Simulation summary

[r2SCAN] Hf3VC4 (space group Pm-3m, no. 221), yttrium at the hafnium position (Y_Hf), 1/12 substitution: unit cell dimension a = 4.562 Å, mean distance between the dopant and its 6 nearest neighbours = 2.348 Å, volume change per atom = 1.550 %
[PBEsol] Sr4Hf3TiO12 (space group P-1, no. 2): unit cell dimension a = 5.687 Å, unit cell dimension b = 5.697 Å, cell parameter along the c axis = 8.060 Å
[r2SCAN] Nb4GaC2 (space group R-3m, no. 166): unit cell dimension a = 3.139 Å, cell parameter along the c axis = 35.36 Å
[r2SCAN] Hf5Ge3 (space group P63/mcm, no. 193), vanadium at the germanium position, 1/12 substitution: unit cell dimension a = 7.957 Å, cell parameter along the c axis = 5.562 Å, mean distance between the dopant and its 11 nearest neighbours = 2.862 Å, volume change per atom = 0.508 %